DFT (PBEsol) run on BaAg2 (Imma), on the lattice of BaZn2 finished: density of states within about 0.4 eV of the Fermi level = 0.456 states/eV per atom, shear modulus (Hill average) = 18.68 GPa, Young's modulus (Hill average) = 50.98 GPa, Poisson's ratio (Hill average) = 0.364, longitudinal speed of sound in a polycrystal = 3.305 km/s, transverse speed of sound in a polycrystal = 1.526 km/s
GW (G0W0 from PBE) run on NiYSb (F4̄3m, no. 216), biaxial ε_∥ = +1.6%, (001) plane finished: calculated band gap = 0.76 eV
hybrid DFT (HSE06) run on AlPd₆Sb (P4/mmm, no. 123) finished: calculated band gap = 0.00 eV
SCAN run on ordered CaTe₀.₇₅S₀.₂₅ (Pm3̄m, no. 221) finished: calculated band gap = 2.09 eV